DFT results

With HSE06-D3(BJ)//r2SCAN+rVV10, we obtain for the reaction [C2H3O2]* + WF6 → F* + [C2H3O2]WF5 at a full inhibitor layer of acetic acid (bound by AcOH + OH* → C2H3O2* + H2O; 3.4 per nm²) on amorphous SiO2 with 4.1 OH per nm² (1.45 nm² cell) (remark: not checked against measurements; an unconfirmed saddle; one patch of a glass that a learned potential made; the slab has a lower form) a transition-state energy (relative to the separated reactants) of 1.16 eV and an activation barrier (from the adsorbed state) of 1.62 eV.
Calculations on the reaction Si-CH3 + HCl → Si-Cl + CH4 of one molecule with one Si-CH3 bond in hydrogenated amorphous silicon carbide (SiC:H) with 42% H (modelled as Si40C44H60) (lowest found in a search over such bonds) with PBE0-D3(BJ) on r2SCAN+rVV10 geometries (remark: barely checked against measurements; the glass is a bond-switching model; probably about 0.2 eV too low, to judge by coupled cluster on molecules) yield a transition-state energy (relative to the free gas and the empty glass) of 0.98 eV.
With rev-vdW-DF2//r2SCAN+rVV10, we obtain for the reaction Hf(OtBu)4 → C16H35HfO4* + H* (by C-H scission; Hf(OtBu)4 = tetrakis(tert-butoxo)hafnium) at a full inhibitor layer of butanethiol (bound by BuSH → C4H9S* + ½ H2; 6.1 per nm²), less one molecule per cell, on Cu(111) (clean surface) (1.48 nm² cell) (remark: not checked against measurements; a surface atom is drawn up, over an unknown barrier; an unconfirmed saddle) a transition-state energy (relative to the separated reactants) of 1.97 eV, an activation barrier (from the adsorbed state) of 2.71 eV and a shift of the transition-state energy by the inhibitor (inhibited less uninhibited surface, each at its best site) of 1.50 eV.
Calculations on the reaction N-H* + MoCl5 → N-MoCl4* + HCl at a full inhibitor layer of hexafluoroacetylacetone (enol) (bound by Hhfac + NH2* → C5HO2F6* + NH3; 1.7 per nm²), less one molecule per cell, on a-Si3N4 with an areal density of 4.3 per nm² for NH2 and 4.3 per nm² for NH (1.16 nm² cell) with rev-vdW-DF2//r2SCAN+rVV10 (remark: not checked against measurements; its edge-sharing tetrahedra may be unusually reactive; one patch of a glass that a learned potential made; the slab has a lower form) yield a transition-state energy (relative to the separated reactants) of 0.00 eV, an activation barrier (from the adsorbed state) of 1.09 eV, a shift of the transition-state energy by the inhibitor (inhibited less uninhibited surface, each at its best site) of 0.84 eV, a reaction energy (from the separated reactants to the adsorbed products) of -0.47 eV and a reaction energy (from the separated reactants to the separated products) of -0.31 eV.
Calculations on the reaction Hf-O + H2O → Hf-OH + H-O of one molecule with one Hf-O bond in amorphous-phase HfAl2O5 (at one 2 Å bond picked as typical, with the attacked Hf bonded to 7 O, and the leaving O to 1 Al and 2 Hf at angles of 103° and 121° to the bond) with rev-vdW-DF2 on r2SCAN+rVV10 geometries (remark: barely checked against measurements; a learned potential made the glass; other bonds change too; probably about 0.2 eV too low, to judge by coupled cluster on molecules; the search is unsure in glasses with a metal; the attacked bond doesn't fully break) yield a transition-state energy (relative to the free gas and the empty glass) of 1.38 eV and an activation barrier (from the molecule's lowest state beside the bond) of 1.16 eV.
Calculations on the reaction MoF6 → MoF5* + F* (with one of the surface's O pulled off it and onto the Mo in the product's settled form) on a-HfO2 (F coverage: 6.7 nm⁻²) (1.19 nm² cell) with optB88-vdW//r2SCAN+rVV10 (remark: r2SCAN+rVV10 missed its lab check on barriers; one patch of a glass that a learned potential made; the slab has a lower form) yield a transition-state energy (relative to the separated reactants) of -1.25 eV.
With r2SCAN+rVV10, we obtain for the reaction [C2H3O2]* + Mo(MeCp)(CO)2(NO) → [C2H3O2]Mo(MeCp)(CO)(NO)* + CO (Mo(MeCp)(CO)2(NO) = dicarbonyl(methylcyclopentadienyl)(nitrosyl)molybdenum) at a full inhibitor layer of acetic acid (bound by AcOH → C2H3O2* + ½ H2; 7.4 per nm²), less one molecule per cell, on W(110) (clean surface) (1.48 nm² cell) (remark: not checked against measurements; an unconfirmed saddle) a transition-state energy (relative to the separated reactants) of 1.79 eV and an activation barrier (from the adsorbed state) of 2.28 eV.
With rev-vdW-DF2//r2SCAN+rVV10, we obtain for the reaction MoOCl4 → MoOCl3* + Cl* at a full inhibitor layer of aniline (bound by aniline → C6H6N* + ½ H2; 2.6 per nm²), less one molecule per cell, on bare Mo(110) (1.54 nm² cell) (remark: not checked against measurements) a transition-state energy (relative to the separated reactants) of -5.33 eV and an activation barrier (from the adsorbed state) of 0.22 eV.
Calculations on the etch step Cl(g) → Cl (on the site's own Si), with none of the surface's bonds parted (the first reaction of Cl• near the Si-Si back bond of (*Si)3SiCl) on Si(111), with one H on each top Si atom (1.15 nm² cell) with r2SCAN+rVV10 (remark: this method missed its lab check on barriers; a barrierless path may exist; another bond may react more easily; its electronic state is in doubt; semilocal DFT tends to lower or remove radicals' barriers; the etchant has already bound at the start; the saddle may be that of another motion; without the halogen atom's spin-orbit coupling) yield a transition-state energy (relative to the separated reactants) of -1.05 eV.
With optB88-vdW//r2SCAN+rVV10, we obtain for the reaction Ru(tmm)(CO)3 → Ru(tmm)(CO)2* + CO* (Ru(tmm)(CO)3 = tricarbonyl(trimethylenemethane)ruthenium) at a full inhibitor layer of iodoethane (bound by EtI → C2H4* + I* + ½ H2; 2.5 per nm²) on Ru(0001) (clean surface) (1.57 nm² cell) (remark: not checked against measurements; from a constrained structure, not a true saddle; the inhibitors move aside, over an unknown barrier; the top may be a constrained point on the way into the layer) a transition-state energy (relative to the separated reactants) of 0.48 eV and a shift of the transition-state energy by the inhibitor (inhibited less uninhibited surface, each at its best site) of 3.63 eV.
With ωB97M-V//r2SCAN+rVV10, we obtain for the reaction [C6H5N]H* + Hf(NMe2)4 → [C6H5N]Hf(NMe2)3* + HNMe2 (Hf(NMe2)4 = tetrakis(dimethylamido)hafnium) at a full inhibitor layer of aniline (bound by aniline + OH* → C6H6N* + H2O; 4.5 per nm²), less one molecule per cell, on non-crystalline Al2O3 with 7.2 surface OH groups per square nanometer (1.11 nm² cell) (remark: not checked against measurements; one patch of a glass that a learned potential made; the slab has a lower form) a transition-state energy (relative to the separated reactants) of 0.78 eV, an activation barrier (from the adsorbed state) of 1.62 eV, a reaction energy (from the separated reactants to the adsorbed products) of 0.16 eV and a reaction energy (from the separated reactants to the separated products) of 0.12 eV.
Calculations on the reaction Si-O + H2S → Si-SH + H-O of one molecule with one Si-O bond in organosilicate glass (SiCOH) with CH3/Si = 2/3 (Si27C18O45H54 model) (mean over 3 typical bonds) with PBE0-D3(BJ) on r2SCAN+rVV10 geometries (remark: barely checked against measurements; the glass is a bond-switching model; probably about 0.2 eV too low, to judge by coupled cluster on molecules) yield a transition-state energy (relative to the free gas and the empty glass) of 1.89 eV and an activation barrier (from the molecule's lowest state beside the bond) of 2.16 eV.
Calculations on the reaction Se-Se + HF → Se-F + H-Se of one molecule with one Se-Se bond in amorphous-phase GeSe2 (at one 2.41 Å bond picked for a low transition state and for a low product, with the attacked Se bonded to 1 Ge and 1 Se, and the leaving Se to 1 Ge and 1 Se at an angle of 86° to the bond) with r2SCAN on r2SCAN+rVV10 geometries (remark: barely checked against measurements; a learned potential made the glass; probably about 0.2 eV too low, to judge by coupled cluster on molecules) yield a transition-state energy (relative to the free gas and the empty glass) of 1.01 eV and an activation barrier (from the molecule's lowest state beside the bond) of 1.42 eV.
With HSE06-D3(BJ)//r2SCAN+rVV10, we obtain for the reaction Ru(tmm)(CO)3 → Ru(tmm)(CO)2* + CO (Ru(tmm)(CO)3 = tricarbonyl(trimethylenemethane)ruthenium) at a full inhibitor layer of trimethoxy(propyl)silane (bound by Si(nPr)(OMe)3 + H* → SiC5H13O2* + CH4O; 1.6 per nm²), less one molecule per cell, on non-crystalline Ta2O5 with 4.7 surface OH groups per square nanometer (1.27 nm² cell) (remark: not checked against measurements; an unconfirmed saddle; one patch of a glass that a learned potential made; the slab has a lower form) a transition-state energy (relative to the separated reactants) of 0.86 eV, an activation barrier (from the adsorbed state) of 1.65 eV and a shift of the transition-state energy by the inhibitor (inhibited less uninhibited surface, each at its best site) of 0.21 eV.
With rev-vdW-DF2//r2SCAN+rVV10, we obtain for the reaction MoO2Cl2 → MoO2Cl* + Cl* at a full inhibitor layer of bis(dimethylamino)dimethylsilane (bound by SiMe2(NMe2)2 → SiC4H12N* + C2H6N*; 1.1 per nm²), less one molecule per cell, on bare TiN(100) (1.78 nm² cell) (remark: not checked against measurements; its electronic state is in doubt) a transition-state energy (relative to the separated reactants) of -3.59 eV, an activation barrier (from the adsorbed state) of 0.83 eV, a shift of the transition-state energy by the inhibitor (inhibited less uninhibited surface, each at its best site) of -0.34 eV and a reaction energy (from the separated reactants to the adsorbed products) of -3.82 eV.
With optB88-vdW//r2SCAN+rVV10, we obtain for the reaction O-H* + Hf(NMe2)4 → O-Hf(NMe2)3* + HNMe2 (Hf(NMe2)4 = tetrakis(dimethylamido)hafnium) at a full inhibitor layer of butanethiol (bound by BuSH + OH* → C4H9S* + H2O; 5.7 per nm²), less one molecule per cell, on wurtzite CoO(0001) with 5.7 bridging OH per nm² (a model of cobalt's native oxide) (1.40 nm² cell) (remark: not checked against measurements; from a constrained structure, not a true saddle; this method nearly closes the oxide's gap) a transition-state energy (relative to the separated reactants) of 2.93 eV and an activation barrier (from the adsorbed state) of 3.70 eV.